With mBEEF, we obtain for Pb substituting for Sn in Sr2Pt4Ga3Sn in P-4m2 (1 in 4) an electronic DOS in a window of about ±0.4 eV centered on the Fermi energy of 0.455 states/eV per atom. With HSE06, we obtain for a neutral Mg monovacancy (10-fold site) in trigonal Ba2Mg6Ge3 in P31m, no. 157 (33-atom host supercell) an electronic DOS in a window of about ±0.4 eV centered on the Fermi energy of 0.306 states/eV per atom. Calculations on L12 VCo3 with r2SCAN+SOC yield an electronic DOS in a window of about ±0.4 eV centered on the Fermi energy of 0.791 states/eV per atom. With r²SCAN, we obtain for a P dopant on a Ge site (site 4 of 8) in rhombohedral ordered Sn0.1875Si0.3125Ge0.5 in R3m, no. 160 (12.5% P doping) an electronic DOS in a window of about ±0.4 eV centered on the Fermi energy of 0.105 states/eV per atom. Calculations on tetragonal HfZrGe2As2 in P4mm, no. 99 with TASK yield an electronic DOS in a window of about ±0.4 eV centered on the Fermi energy of 0.279 states/eV per atom. With SG4, we obtain for a neutral Ne interstitial defect in hexagonal TiTaAlC in P-6m2, no. 187 (32-atom host supercell) an electronic DOS in a window of about ±0.4 eV centered on the Fermi energy of 0.330 states/eV per atom. With r²SCAN, we obtain for a neutral Ir vacancy in Sr2Ir3Rh in R-3m (24-atom cell) an electronic DOS in a window of about ±0.4 eV centered on the Fermi energy of 0.918 states/eV per atom. Calculations on Bi substituting for Mo in W2TiMoTe8 in P1 (1 in 4) with rVV10 yield an electronic DOS in a window of about ±0.4 eV centered on the Fermi energy of 0.502 states/eV per atom. With r2SCAN+rVV10, we obtain for an As dopant on a Ge site (site 7 of 9) in orthorhombic Sn5Ge9 in Imm2, no. 44 (site fraction 1/18) an electronic DOS in a window of about ±0.4 eV centered on the Fermi energy of 0.167 states/eV per atom. Calculations on a neutral Pd vacancy (site 1 of 3) in Pt3Pd5 in R-3m (32-atom cell) with HSE06 yield an electronic DOS in a window of about ±0.4 eV centered on the Fermi energy of 1.078 states/eV per atom. Calculations on a neutral Mo-on-Ta antisite in TaMo7 in P4/mmm (32-atom cell) with r²SCAN yield an electronic DOS in a window of about ±0.4 eV centered on the Fermi energy of 0.522 states/eV per atom. Calculations on a neutral N monovacancy (site 2 of 4) in monoclinic Hf4Zr3N7 in C2/m, no. 12 (42-atom host supercell) with PBEsol yield an electronic DOS in a window of about ±0.4 eV centered on the Fermi energy of 0.329 states/eV per atom.